Within ωB97M-V/SMD//B3LYP-D4, the third transition state in the aqueous cleavage of the Si-O bond of Si(OH)3-OSi(NH2)3 (a cluster model of silicon oxynitride) by water (3 further explicit waters, in pure water, associative path; at this point: Si-O breaks) is found to have a Si-O Wiberg bond order (bond to the leaving group) of 0.26, an intrinsic atomic orbital charge on the central Si of 1.88 e and an intrinsic atomic orbital charge on the leaving O of -1.04 e.